Computed values

crystal; symmetry; case; theory; remark; copper interstitial migration energy along the most favorable pathway (HSE06) [eV]
MoCoCa2O6; P21/c, No. 14; ion: Cu, by: interstitial, directions: 1; a search for hops corrected in HSE06 (with a learned potential, which alone relaxed some or all structures); -; 0.467
beta-tantalum oxynitride; P21/c, No. 14; -; a search for hops corrected in HSE06 (with a learned potential, which alone relaxed some or all structures); -; 2.22
Mg2AsN3; Cmc21, No. 36; -; HSE06 (on a learned potential's structures, which DFT didn't relax again where its forces were small, with any size correction from that potential's own relaxations, and in HSE06's lattice); -; 0.265
MnNiSiO4; Pnma, No. 62; -; HSE06 (on a learned potential's structures, which DFT didn't relax again where its forces were small, with any size correction from that potential's own relaxations, and in HSE06's lattice); here with no correction for the supercell's size; 0.668
geikielite (magnesium titanate); -; ion: Cu, by: interstitial, directions: 1; HSE06 (on a learned potential's structures, which DFT didn't relax again where its forces were small, with any size correction from that potential's own relaxations, and in HSE06's lattice); -; 1.752
NpAc6O12; R-3, No. 148; -; a search for hops corrected in HSE06 (with a learned potential, which alone relaxed some or all structures); -; 1.334
SrV4O9; P4/n; -; HSE06 (on a learned potential's structures, which DFT didn't relax again where its forces were small, with any size correction from that potential's own relaxations, and in HSE06's lattice); -; 0.651
MoV3O6; R3, No. 146; -; a search for hops corrected in HSE06 (with a learned potential, which alone relaxed some or all structures); -; 1.899
Ga4Bi2O9; Pbam, No. 55; -; a search for hops corrected in HSE06 (with a learned potential, which alone relaxed some or all structures); here with no correction for the supercell's size; 0.937
gamma-calcium orthogermanate; -; ion: Cu, by: interstitial, directions: 1; HSE06 (on a learned potential's structures, which DFT didn't relax again where its forces were small, with any size correction from that potential's own relaxations, and in HSE06's lattice); -; 0.306
gadolinium vanadate; I41/amd, No. 141; -; HSE06 (on a learned potential's structures, which DFT didn't relax again where its forces were small, with any size correction from that potential's own relaxations, and in HSE06's lattice); -; 0.087
ilmenite-type MnGeO3; R-3; ion: Cu, by: interstitial, directions: 1; a search for hops corrected in HSE06 (with a learned potential, which alone relaxed some or all structures); -; 0.886